1. PdPt4 (Immm): r2SCAN mass density 19.35 g/cm3, energy relative to competing phases 6 meV atom⁻¹, cohesive energy 5.38 eV per atom, electronic density of states at the Fermi level N(E$_F$) 1.60 per eV per atom
2. C49 hafnium disilicide (Cmcm, orthorhombic): r2SCAN, harmonic max. phonon freq. (r2SCAN) 463 cm^-1, r2SCAN minimum phonon frequency ω$_{min}$ over cell-doubling modes (< 0 if imaginary) 75 cm^-1, first phonon bandgap edge ratio f$_{upper}$/f$_{lower}$ from r2SCAN (1 when no gap exists) 1.223
3. WC-type molybdenum monocarbide: PBEsol 300 K nanowire resistivity for a square cross section 8 nm on a side 19.2 μΩ cm
4. Ag2CdSiSe2S2 (Pc): r2SCAN cell volume per atom 24.0 Å3/atom
5. cubic VW$_3$ (Fm$\bar{3}$m, cubic): r2SCAN bulk modulus 291 GPa
6. tetragonal CuInSiTe$_4$ (I$\bar{4}$, tetragonal), temperature: 300, mass of: Te, mass: 32.1: Boltzmann equation in r2SCAN, with Te's mass set to 32.1 relative coherence contribution to the lattice thermal conductivity at 300 K (BTE, r2SCAN, one element's mass changed) 1.01 %, 4-phonon to total scattering rate ratio τ$_{4ph}$⁻¹/τ$_{tot}$⁻¹ for heat-carrying modes with one element's mass rescaled (phonon BTE, r2SCAN, 300 K) 11.5 %, phonon MFP at 50% κ$_L$ accumulation at 300 K from the r2SCAN BTE with the atomic mass of one element modified 131.4 nm, BTE-calculated LTC along the a axis at 300 K using r2SCAN with one element assigned a different mass 5.28 W/m·K, κ$_L$ along b at 300 K (r2SCAN, phonon BTE, modified mass for one element) 5.28 W/m·K, κ$_{ph}$ ∥ c (300 K, phonon BTE, DFT-r2SCAN, modified mass for one element) 6.58 W/m·K
7. rhombohedral Ba$_3$Sc$_4$O$_9$ (R$\bar{3}$m, rhombohedral): HSE06 calculated band-gap energy 4.95 eV
8. monoclinic Cu$_2$MgSiTeSe$_3$ (Cm, monoclinic): HSE06 calculated band-gap energy 1.78 eV